First-principles data

crystal & case & functional & remark & total EI cross section (50 eV) [Å²] & total EI cross section (70 eV) [Å²] & total EI cross section (100 eV) [Å²] & total EI cross section (200 eV) [Å²] & total EI cross section (500 eV) [Å²] & total EI cross section (1000 eV) [Å²] \\
\hline
gaseous CoCp(CO)2 & name: dicarbonyl(cyclopentadienyl)cobalt & binary-encounter-Bethe (BEB) theory on G0W0 levels//ωB97X-D3(BJ) & not checked against measurements & 19.3 & 21.2 & 21.4 & 18.2 & 11.4 & 7.14 \\
gaseous AlMe(OiPr) & name: isopropoxo(methyl)aluminium & binary-encounter-Bethe (BEB) theory on G0W0 levels//ωB97X-D3(BJ) & not checked against measurements & 16.5 & 17.2 & 16.6 & 13.0 & 7.54 & 4.55 \\
gaseous Sn(iPr) & name: isopropyltin & binary-encounter-Bethe (BEB) theory on G0W0 levels//ωB97X-D3(BJ) & not checked against measurements & 14.2 & 14.2 & 13.3 & 9.91 & 5.57 & 3.31 \\
gaseous SiF(NH3) & name: amminefluorosilicon & binary-encounter-Bethe (BEB) theory on G0W0 levels//ωB97X-D3(BJ) & not checked against measurements & 8.17 & 8.45 & 8.13 & 6.43 & 3.81 & 2.32 \\
gaseous SbMe2(NiPr2) & name: (diisopropylamido)dimethylantimony & binary-encounter-Bethe (BEB) theory on G0W0 levels//ωB97X-D3(BJ) & not checked against measurements & 30.9 & 32.2 & 30.8 & 23.8 & 13.7 & 8.24 \\
gaseous Co(CO)(NO)(py) & name: carbonyl(nitrosyl)(pyridine)cobalt & binary-encounter-Bethe (BEB) theory on Hartree-Fock orbitals with an ωB97M-V threshold & not checked against measurements; its ionization threshold is unsure; spin-contaminated & 16.7 & 18.6 & 19.0 & 16.4 & 10.4 & 6.50 \\
gaseous SiMe2(tBu) & name: (tert-butyl)dimethylsilicon & binary-encounter-Bethe (BEB) theory on G0W0 levels//ωB97X-D3(BJ) & not checked against measurements & 21.5 & 22.4 & 21.3 & 16.5 & 9.43 & 5.66 \\
gaseous GaMe(SiMe3) & name: methyl(trimethylsilyl)gallium & binary-encounter-Bethe (BEB) theory on G0W0 levels//ωB97X-D3(BJ) & not checked against measurements & 20.2 & 20.8 & 19.8 & 15.3 & 8.99 & 5.50 \\
gaseous AsMe2(NiPr2) & name: (diisopropylamino)dimethylarsine & binary-encounter-Bethe (BEB) theory on G0W0 levels//ωB97X-D3(BJ) & not checked against measurements & 30.1 & 31.4 & 30.1 & 23.4 & 13.5 & 8.12 \\
gaseous AlCl(NH3) & name: amminechloroaluminium & binary-encounter-Bethe (BEB) theory on G0W0 levels//ωB97X-D3(BJ) & not checked against measurements & 10.9 & 10.9 & 10.1 & 7.55 & 4.23 & 2.52 \\
gaseous GeMe3(NiPr2) & name: (diisopropylamino)trimethylgermane & binary-encounter-Bethe (BEB) theory on Hartree-Fock orbitals with an ωB97M-V threshold & not checked against measurements & 28.5 & 30.2 & 29.4 & 23.1 & 13.5 & 8.12 \\
gaseous AlMe(OAc) & name: (acetato)(methyl)aluminium & binary-encounter-Bethe (BEB) theory on G0W0 levels//ωB97X-D3(BJ) & not checked against measurements & 13.1 & 13.9 & 13.6 & 10.9 & 6.46 & 3.94 \\
gaseous GeH2(NH2) & name: amidodihydridogermanium & binary-encounter-Bethe (BEB) theory on G0W0 levels//ωB97X-D3(BJ) & not checked against measurements & 7.39 & 7.51 & 7.07 & 5.35 & 3.03 & 1.81 \\
gaseous HfHCl2 & name: dichlorohydridohafnium & binary-encounter-Bethe (BEB) theory on G0W0 levels//ωB97X-D3(BJ) & not checked against measurements & 11.7 & 12.0 & 11.4 & 8.69 & 4.96 & 2.97 \\
gaseous CaS & name: calcium monosulfide & binary-encounter-Bethe (BEB) theory on G0W0 levels//ωB97X-D3(BJ) & not checked against measurements & 13.6 & 12.5 & 10.8 & 7.32 & 3.81 & 2.20 \\
gaseous Ga(tBu)2 & name: bis(tert-butyl)gallium & binary-encounter-Bethe (BEB) theory on G0W0 levels//ωB97X-D3(BJ) & not checked against measurements & 26.7 & 27.9 & 26.9 & 21.2 & 12.5 & 7.65 \\
gaseous MgCl(NiPr2) & name: chloro(diisopropylamido)magnesium & binary-encounter-Bethe (BEB) theory on G0W0 levels//ωB97X-D3(BJ) & not checked against measurements & 25.2 & 26.3 & 25.2 & 19.6 & 11.3 & 6.80 \\